First-principles data

Task: estimate the HISS result for the V_N + 2H defect close to the Al2O3/GaN(0001) interface (6.2 Å inside GaN from interface 2, Al2O3/GaN on the (000-1) N face) (remark: one site in one model; a metastable level in HSE06; the same calculation in HSE06 missed its lab check).
Answer: transition level above valence band of GaN (+2/+1) 0.26 eV, transition level above valence band of GaN (+1/0) 3.88 eV and transition level above valence band of GaN (0/-1) 3.55 eV

Q: What does TASK give for an O vacancy with 2 N in place of 2 O beside it near the interface of SiO2 on the polar faces of GaN (0.7 Å into amorphous SiO2 from interface 1 (Ga face, (0001), of GaN)) (remark: one site in one model; one charge is only metastable; the defect moves or rebonds away from this site; includes a wider rearrangement of the stack; the same calculation in HSE06 missed its lab check)?
A: The transition level above valence band of GaN (-1/-2) is 3.52 eV.

Task: estimate the TASK result for a Ga dangling bond (backed by three N) with the Ga replaced by Mg, near the interface of Si3N4 on the polar faces of GaN (0.6 Å inside GaN from interface 1, Si3N4/GaN on the (0001) Ga face) (remark: one site in one model; a metastable level in HSE06; the defect moves or rebonds away from this site; the same calculation in HSE06 missed its lab check).
Answer: transition level above valence band of GaN (-1/-2) 2.59 eV

Task: estimate the TASK result for a Ga vacancy near the interface between HfO2 and GaN(0001) (6.1 Å inside GaN from its Ga-polar (0001) interface with HfO2 (interface 1), bonded to 4 N) (remark: one site in one model; not converged with the cell's size; the same calculation in HSE06 missed its lab check).
Answer: transition level above valence band of GaN (-1/-3) 1.23 eV